Mo$_{2}$C in I4/mcm | r²SCAN+rVV10 | mean density of states in a window of roughly ±0.4 eV centred on E$_{F}$: 0.575 states/eV per atom
Fr$_{9}$Bi$_{2}$Sb in Immm | LAK | mean density of states in a window of roughly ±0.4 eV centred on E$_{F}$: 0.636 states/eV per atom
NbSi$_{4}$C$_{5}$ in I-4m2 | GFN1-xTB (tight binding) | mean density of states in a window of roughly ±0.4 eV centred on E$_{F}$: 0.344 states/eV per atom
ordered LaHf$_{0.5}$Zr$_{0.5}$Pt in C2/c, neutral neon in an interstitial position (Ne$_{i}$), 24-atom cell | HSE06 | mean density of states in a window of roughly ±0.4 eV centred on E$_{F}$: 0.677 states/eV per atom